{"compound": "Ca + Ti system (two neutral atoms in free space)", "system": "lowest-lying state found, central collision (b = 0), energy in the centre-of-mass frame", "method": "scalar-relativistic ωB97M-V", "remark": "not checked against measurements", "distance of closest approach r0 at E = 1 eV [Å]": 2.364, "distance of closest approach r0 at E = 3 eV [Å]": 1.881, "distance of closest approach r0 at E = 10 eV [Å]": 1.529, "distance of closest approach r0 at E = 30 eV [Å]": 1.248, "distance of closest approach r0 at E = 100 eV [Å]": 0.946, "distance of closest approach r0 at E = 300 eV [Å]": 0.712}
{"compound": "elementary step BH2Cl* + * → BHCl* + H* on Ru(0001)", "method": "harmonic transition-state theory on rev-vdW-DF2", "remark": "this method missed its lab check on barriers", "log10(k1/s⁻¹), forward step, T = 200 °C": 12.1, "log10(k1/s⁻¹), forward step, T = 300 °C": 12.4, "log10(k1/s⁻¹), forward step, T = 400 °C": 12.6, "base-10 logarithm of the per-site reverse rate constant in s⁻¹ at 300 °C and unit coverages": 11.7, "common logarithm of the reaction probability per molecule striking the surface from the gas at 300 °C": 0.0}
{"compound": "amorphous InGaZnO4 of low density (5.24 g/cm³)", "system": "Zn atom (bonded to 4 O; 3.52 Å from the defect) at interstitial H (charge -1; as H on metal; nearest metals In at 1.8 Å, In at 2.9 Å, Zn at 3.3 Å, In at 3.4 Å and Zn at 3.5 Å)", "method": "LAK on r2SCAN geometries", "remark": "such values missed their lab check; a learned potential made the glass; usually not the lowest form at this charge", "⁶⁷Zn NQCC (C_Q) [MHz]": 23.2}
{"compound": "amorphous In-Ga-Zn oxide (In:Ga:Zn = 2:3:1)", "system": "O atom (neighbours Ga at 1.87 Å (which has 5 O), Ga at 1.87 Å (4 O), In at 2.14 Å (6 O); 2.33 Å from the defect) at interstitial H (charge -1; as H on metal; nearest metals In at 1.8 Å, Ga at 1.8 Å, Zn at 2.8 Å, Ga at 3.0 Å and In at 3.1 Å)", "method": "LAK on r2SCAN geometries", "remark": "such values missed their lab check; a learned potential made the glass; usually not the lowest form at this charge", "NQCC C_Q for ¹⁷O [MHz]": 6.21, "ηQ": 0.17}
{"compound": "amorphous SiO2 with 4.1 OH per nm²", "system": "reaction O-H* + Hf(OiPr)4 → O-Hf(OiPr)3* + iPrOH (Hf(OiPr)4 = tetraisopropoxohafnium), 1.45 nm² cell", "method": "optB88-vdW//r2SCAN+rVV10", "remark": "r2SCAN+rVV10 missed its lab check on barriers; a lower path may exist; one patch of a glass that a learned potential made; the slab has a lower form", "Ea from the adsorbed state [eV]": 0.30, "saddle-point energy relative to the isolated reactants [eV]": -1.60}
{"compound": "HCl-treated Si(111) (starting termination of one H per top Si, uptake of 2.6 HCl per nm²)", "system": "recoil ejection of H from the surface, momentum imparted along the outward normal to H lying 0.70 Å below the uppermost atom and held to the surface by 1 H-Si bond, 1.15 nm² surface cell at 0 K", "method": "r2SCAN", "remark": "this method missed its lab check on differences between elements' cohesive energies", "unrelaxed removal energy of neutral H (all atoms fixed) [eV]": 3.61}
{"compound": "alpha-Al2O3", "system": "defect pair of an aluminum-site vacancy and hydrogen in an interstitial position, charge -2, atom: O with 3 Al at 1.77 to 1.85 Å, 2.0 Å from the defect", "method": "r2SCAN ΔSCF", "remark": "such values missed their lab check", "ΔEB(O 1s) relative to the perfect crystal [eV]": -2.00, "O 1s initial-state CLS vs. defect-free bulk [eV]": -2.07, "final-state term of the O 1s CLS (referenced to the defect-free bulk) [eV]": 0.07}
{"compound": "InN", "space_group": "P63mc", "system": "I1 stacking fault on (0001), p = 2×10²⁰ cm⁻³", "method": "PBEsol on r2SCAN geometries", "remark": "not checked against measurements", "fault energy per unit area [mJ/m²]": 33.9}
{"compound": "non-crystalline In–Ga–Zn oxide with [In]:[Ga]:[Zn] = 4:2:3", "system": "O atom (bonded to 4 In; 3.60 Å from the defect) at an O vacancy (charge 0; the missing O was bonded to 4 In; nearest metals In at 2.2 Å, In at 2.2 Å, In at 2.4 Å, In at 2.4 Å and In at 3.1 Å)", "method": "r2SCAN", "remark": "not checked against measurements; a learned potential made the glass; with the core hole its sign may differ", "initial-state O 1s core-level binding energy shift relative to the O average in the defect-free film [eV]": -0.14, "O 1s binding energy shift without final-state effects, relative to the same atom in the absence of the defect [eV]": -0.21}
{"compound": "bare W(110)", "system": "reaction CF3COOH → C2OF3* + O* + H* (in which further bonds part too), 1.13 nm² cell", "method": "RPBE//r2SCAN+rVV10", "remark": "not checked against measurements; other bonds change too", "adsorbed-product state energy with respect to the isolated reactants (with annealing of the surface) [eV]": -3.38}
{"compound": "TaN(111) (B1, Ta-terminated)/Rh(111) (A1) heterojunction", "system": "written bottom/top, 3:4 surface unit cells matched, mismatch strain up to 0.1%, each crystal twisted by 30° from the previous one (close-packed rows)", "method": "RPBE", "remark": "the same calculation in r2SCAN missed its lab check; an idealized interface", "work of adhesion of Rh on TaN [J/m2]": 5.10}
{"compound": "a free-standing (010) film of 8 cation layers cut from polar orthorhombic (Pca21) Hf0.5Zr0.5O2", "system": "polar axis c, Hf and Zr in alternate planes, with 2 H2O taken up on each face per 27 Å² cell", "method": "HSE06 on r2SCAN+rVV10 geometries", "remark": "not checked against measurements; sensitive to the arrangement of H; the k-mesh can miss a band edge", "electron affinity E_vac − EC (bulk EC, avg. of both faces) [eV]": 2.07}
{"compound": "film of HfO2 on SiO2-covered Si(001)", "system": "Si atom (bonded to 1 O at 1.66 Å and 3 Si at 2.33 to 2.43 Å; 5.1 Å from the defect's centre; 0.5 Å into the Si from the Si/SiO2 interface at the channel's upper face) at interstitial H (charge +1; 0.9 Å into the Si from the Si/SiO2 interface at the channel's upper face) in a stack", "method": "HSE06 ΔSCF", "remark": "atoms' shifts narrowly missed their lab check; one small model of the interface; the frozen core made Si's shifts 12% too large in test molecules", "Si 2p binding energy shift with respect to the average in the interior of defect-free silicon [eV]": 1.43}
{"compound": "a-InGaO (In:Ga = 3:1)", "system": "O atom (bonded to 4 In; 3.21 Å from the defect) at an O vacancy holding one H (charge +1; as H on metal; the missing O was bonded to 4 In; nearest metals In at 2.0 Å, In at 2.4 Å, In at 2.5 Å, In at 2.6 Å and In at 3.2 Å)", "method": "LAK on r2SCAN geometries", "remark": "such values missed their lab check; a learned potential made the glass", "NQCC C_Q for ¹⁷O [MHz]": 3.39}
{"compound": "Si0.5Ge0.5(100)-(2×1), with one H on each dimer atom", "system": "surface Ge atom (bonded to H, 2 Ge and Si; level with the surface's top heavy atom)", "method": "PBEsol ΔSCF on r2SCAN+rVV10 geometries", "remark": "one random arrangement of the alloy; a 3p hole stands in for the 3d one", "EB(Ge 3d5/2) (E_vac = 0, calibrated to one experimental line) [eV]": 33.88, "Ge 3d5/2 binding energy shift relative to the substrate peak [eV]": 0.20}
{"compound": "gas-phase ion-pair formation e⁻ + AsH2Me → AsHMe⁺ + H⁻ + e⁻", "method": "CCSD(T)//ωB97X-D3(BJ)", "remark": "not checked against measurements", "0 K thermochemical threshold energy [eV]": 10.86}
{"compound": "a-Si3N4 with 4.3 NH2/nm² and 4.3 NH/nm²", "system": "reaction N-H* + Hf(OiPr)4 → N-Hf(OiPr)3* + iPrOH (Hf(OiPr)4 = tetraisopropoxohafnium) at a full inhibitor layer of acetylacetone (enol) (bound by Hacac + NH2* → C5H7O2* + NH3; 3.4 per nm²), less one molecule per cell,, A = 1.16 nm² per cell", "method": "rev-vdW-DF2//r2SCAN+rVV10", "remark": "not checked against measurements; its edge-sharing tetrahedra may be unusually reactive; one patch of a glass that a learned potential made; the slab has a lower form", "overall reaction energy, separated reactants to separated products [eV]": 1.33}
{"compound": "gas-phase reaction TiCp2Cl2 → TiCp2Cl + Cl", "method": "a collision-limit estimate on ωB97M(2)//PBE0-D3(BJ)", "remark": "not checked against measurements", "log10 of the upper-bound first-order rate constant (s⁻¹) in the high-pressure limit at 200 °C": -18.1, "log10 of the upper-bound first-order rate constant (s⁻¹) in the high-pressure limit at 300 °C": -11.9, "log10 of the upper-bound first-order rate constant (s⁻¹) in the high-pressure limit at 400 °C": -7.6}
{"compound": "(2×1)-reconstructed Ge(100) surface with each dimer atom capped by a single H", "system": "band of the bend of GeH bonded to three Ge (6 modes per cell) at the reacting site before the step Ge-H* + MoO2Cl2 → Ge-MoO2Cl* + HCl, in-plane cell area of 1.3 nm²", "method": "r2SCAN+rVV10", "remark": "not checked against measurements; this method's intensities are noisy on Si and Ge, and weak ones by twofold or more", "IR intensity per cell from the dynamic dipole normal to the surface [km/mol]": 1.6}
{"compound": "gas-phase dissociative ionization e⁻ + GaCpMe2 → GaCpMe⁺ + CH3 + 2 e⁻", "method": "PBE0-D3(BJ)//ωB97X-D3(BJ)", "remark": "not checked against measurements", "0 K thermochemical threshold energy [eV]": 8.40}
{"compound": "gas-phase reaction Ru(C2H5)Cp(CO)2 + Si(NH2)4 → Ru(NH2)Cp(CO)2 + Si(NH2)3(CH2CH3)", "system": "second reactant: a molecular model of an amino group; surface modeled: silicon nitride", "method": "transition-state theory with Eckart tunneling on ωB97M-V//ωB97X-D3(BJ)", "remark": "not checked against measurements; another of the model's groups binds in the highest saddle, which may lie too low; part of the path wasn't followed, so the barrier may be higher", "log₁₀[k∞(100 °C)/(cm³ molec⁻¹ s⁻¹)]": -48.1, "log₁₀[k∞(200 °C)/(cm³ molec⁻¹ s⁻¹)]": -41.6, "log₁₀[k∞(300 °C)/(cm³ molec⁻¹ s⁻¹)]": -37.3, "log₁₀[k∞(400 °C)/(cm³ molec⁻¹ s⁻¹)]": -34.3}
{"compound": "a-TiO2 with an OH site density of 4.1 sites/nm²", "system": "reaction O-H* + MoO2Cl2 → O-MoO2Cl* + HCl, 1.46 nm² supercell, gas pressure 10 Pa", "method": "transition-state theory on rev-vdW-DF2//r2SCAN+rVV10", "remark": "this method missed its lab check on sticking probabilities; a higher saddle may lie on the way; one patch of a glass that a learned potential made", "log10 of the net rate per site in s⁻¹ at 150 °C, ignoring competing reactions": 4.3, "log10 of the net rate per site in s⁻¹ at 250 °C, ignoring competing reactions": 4.2, "log10 of the net rate per site in s⁻¹ at 350 °C, ignoring competing reactions": 3.9, "log10 of the net rate per site in s⁻¹ at 450 °C, ignoring competing reactions": 3.5}
{"compound": "fluorine-on-oxygen substitutional defect in amorphous indium-gallium-zinc oxide (In:Ga:Zn molar ratio of 5:1:3)", "system": "EF at the conduction band edge, referenced to half the total energies of F2 and O2", "method": "HISS", "remark": "a learned potential made the glass; not checked against measurements; some sites trap no further electrons", "formation energy standard deviation among defect sites, charge +1 [eV]": 0.47}
{"compound": "gas-phase reaction SiCl(CH3)3 + C6H5OH → Si(CH3)3(OC6H5) + HCl", "system": "second reactant: a molecular model of a phenolic hydroxyl; surface modeled: an oxidised carbon mask, or a resist", "method": "ωB97X-D3(BJ)", "internuclear separation of the reacting Si–Cl bond in the first reactant [Å]": 2.08, "first-reactant Mayer bond order for the Si–Cl bond that undergoes reaction": 1.09, "first reactant's Hirshfeld charge on silicon [e]": 0.39, "length of the reacting H–O bond in the second reactant [Å]": 0.96, "BO_Mayer(H–O) of the reacting bond in reactant 2": 0.96}
{"compound": "elementary step Al(C2H5)3F* → Al(C2H5)3* + F* at the Al/Rh-terminated (110) surface of RhAl", "method": "harmonic transition-state theory on RPBE//rev-vdW-DF2", "base-10 logarithm of the per-site reverse rate constant in s⁻¹ at 300 °C and unit coverages": 8.2}
{"compound": "gas-phase dissociative electron attachment e⁻ + SiH2(NMe2)2 → SiH(NMe2)2 + H⁻", "method": "B2GP-PLYP-D3(BJ)//ωB97X-D3(BJ)", "remark": "not checked against measurements", "0 K thermochemical threshold energy [eV]": 3.33}
{"compound": "4H-SiC", "space_group": "P63mc", "system": "interstitial Fe, 4H polytype, charge 0, spin 1, about C3v symmetry, nucleus: Si with 4 C at 1.85 to 2.05 Å and 1 Fe at 2.21 Å, 2.21 Å from the atom with the most spin, mean of 3 alike", "method": "PBEsol on HSE06 geometries", "remark": "the isotropic part lacks core polarization", "²⁹Si a_iso [MHz]": 8.84, "b(²⁹Si) (A∥ = a + 2b) [MHz]": -1.58}
{"compound": "alpha-MoSi2", "system": "molybdenum-site nickel", "method": "PBEsol", "remark": "not checked against measurements", "ΔEf at a hydrostatic volume change ΔV/V0 = -1.5% [meV]": -49, "ΔEf at a hydrostatic volume change ΔV/V0 = +1.5% [meV]": 42, "change in defect formation energy at -2% biaxial strain in the (001) plane [meV]": -115, "change in defect formation energy at +2% biaxial strain in the (001) plane [meV]": 14, "change in defect formation energy at -1% strain under uniaxial stress along [100] [meV]": -19, "change in defect formation energy at +1% strain under uniaxial stress along [100] [meV]": 5}
{"compound": "gas-phase ion-pair formation e⁻ + NbCl4(SMe) → NbCl4⁺ + SMe⁻ + e⁻", "method": "B2GP-PLYP-D3(BJ)//ωB97X-D3(BJ)", "remark": "not checked against measurements", "0 K thermochemical threshold energy [eV]": 8.19}
{"compound": "H_ad on Mo(111)", "method": "RPBE//rev-vdW-DF2", "remark": "the same calculation in rev-vdW-DF2 missed its lab check", "energy of formation from H2(g) [eV]": -0.46}
{"compound": "gaseous La(SH)", "system": "name: (sulfanyl)lanthanum", "method": "ωB97M-V//ωB97X-D3(BJ)", "remark": "spin-contaminated", "multiplicity of the electronic ground state": 1}
{"compound": "the aqueous oxidation of the Si-H bond of Si(OH)F2-H by HO2⁻", "system": "3 further explicit waters, etchant at 1 mol/L, multistep oxidation", "method": "B3LYP-D4/C-PCM", "remark": "this method missed its lab check", "Gibbs free energy at 25 °C of the upper point relative to the lower point (points taken from the ωB97M-V barrier) [kJ mol⁻¹]": 57.5}